Calculated properties

| Compound | Case | Functional | WBI of the Mn-Cl bond | Lowest Mn–H2O bond order (Wiberg) | max Wiberg BO for Mn–aqua bonds |
|---|---|---|---|---|---|
| [MnCl(H2O)5]2+ cation in aqueous media | octahedral, quintet | ωB97M-V/SMD//B3LYP-D4 with no outer waters | 0.72 | 0.18 | 0.31 |